Simulation summary

We ran HSE06 on substitutional C at one Se site next to a vacant Se site in the same Se plane of freestanding single-layer 2H-WSe2 (remark: not checked against measurements) and found that its complex binding energy for neutral pair from neutral constituents (positive if bound) is -0.04 eV.